Task: estimate the r2SCAN+rVV10 result for C9H3FMn2O6 (C2/c).
Answer: energy above hull 166 meV/atom, cohesive energy 5.73 eV/atom and density 2.36 g/cm³